Computed values

1. ZrSiO4 (I41/amd), Al on Si's site next to F on O's site, charge -1, spin 1/2, about Cs symmetry, nucleus: F with 1 Al at 1.74 Å and 2 Zr at 2.25 to 2.36 Å, part of the defect, 2.25 Å from the atom with the most spin: DD-PBE0 on HSE06 geometries a_iso(¹⁹F) -10.1 MHz, axial component b of the fluorine-19 hyperfine interaction (A∥ = a_iso + 2b) 19.3 MHz, site spin magnetisation (Voronoi-cell integration) 0.041 electrons
2. tetragonal rutile SnO2, complex formed by O-site F and Sn-site In, charge +1, spin 1/2, about Cs symmetry, nucleus: F with 2 Sn at 2.16 to 2.17 Å and 1 In at 2.32 Å, part of the defect, 3.33 Å from the atom with the most spin: HSE06 (remark: in a test radical the isotropic part was over 25% off the all-electron value) a_iso(¹⁹F) -3.51 MHz, axial component b of the fluorine-19 hyperfine interaction (A∥ = a_iso + 2b) 1.15 MHz
3. wurtzite GaN (P63mc), Ca on Ga's site next to F on N's site, charge 0, spin 1/2, about C1 symmetry, nucleus: F with 2 Ga at 1.96 to 1.98 Å and 1 Ca at 2.18 Å, part of the defect, 2.65 Å from the atom with the most spin: r2SCAN on HSE06 geometries (remark: this charge is never the stable one; in a test radical the isotropic part was over 25% off the all-electron value) a_iso(¹⁹F) 804 MHz, axial component b of the fluorine-19 hyperfine interaction (A∥ = a_iso + 2b) 82.5 MHz
4. hexagonal GeO2, complex formed by O-site F and a Ge monovacancy, charge 0, spin 1/2, about C1 symmetry, nucleus: F with 1 Ge at 1.71 Å, part of the defect, 2.91 Å from the atom with the most spin: r2SCAN on HSE06 geometries (remark: in a test radical the isotropic part was over 25% off the all-electron value) a_iso(¹⁹F) -2.06 MHz, axial component b of the fluorine-19 hyperfine interaction (A∥ = a_iso + 2b) 3.13 MHz